{"formula": "MgBe2Zn2S5", "sg": "R3m", "case": "R3m order with 30% unlike pairs", "xc": "DFT-HSE06", "theoretical band gap Eg [eV]": 3.88}
{"formula": "PuSe", "sg": "Pm-3m", "xc": "vdW-DF2", "bulk modulus B0 [GPa]": 57, "measured": "PuSe (Fm-3m): bulk modulus = 98 GPa"}
{"formula": "intermetallic TiPdNiGa", "sg": "F-43m, No. 216", "xc": "MACE-MPA-0 (machine-learned potential)", "C11 [GPa]": 142.2, "C12 [GPa]": 150.7, "C44 [GPa]": 62.93}
{"formula": "Na2O", "sg": "Fd-3m", "xc": "DFT-HSE06", "density ρ [g/cc]": 0.842, "mean nearest-neighbor separation [Å]": 2.149, "lattice parameter along the a axis [Å]": 9.925, "average Na-site bond length (2 nearest neighbors) [Å]": 2.149, "measured": "Na2O (fluorite, Fm-3m): density = 2.39 g/cm³ (X-ray)"}
{"formula": "indium gallium aluminum arsenide InGa2AlAs4", "sg": "I-4, No. 82", "case": "fixed InGa2AlP4 cell", "xc": "DFT-HSE06", "theoretical Eg^dir [eV]": 2.005}
{"formula": "Ga6OS2Se6", "sg": "Imm2, No. 44", "xc": "SevenNet-0 (machine-learned potential)", "remark": "without LO-TO splitting", "ω_max(Γ) [cm^-1]": 698}
{"formula": "Au3Cu", "sg": "I4/mmm", "xc": "EAM (force field)", "C44 [GPa]": 53.70, "Poisson's ratio νH in the Hill approximation": 0.396}
{"formula": "Hg3Zn2Se5", "sg": "Cm", "xc": "DFT-r2SCAN", "volume [Å³ per atom]": 26.6}